compound, space group, functional, mixing energy relative to MgCN₂ and CaCN₂ in the R-3m structure [meV/atom]
C₂CaMgN₄, P2/m, PET-OMAD-S (machine-learned potential), 20.96